Calculated properties

Task: estimate the DFT (r2SCAN) result for substitutional Li on the Cu site (Li_Cu) in tetragonal Ag₃Cu₂ (I4/mmm) (1/10 substitution) (remark: doubtful).
Answer: N(E) within ~0.4 eV of EF 0.242 states/eV per atom

Q: What does DFT (r2SCAN) give for LiSrBi (Pnma)?
A: The lattice parameter along the a axis is 8.194 Å, the b lattice parameter is 4.916 Å and the c lattice constant is 8.649 Å.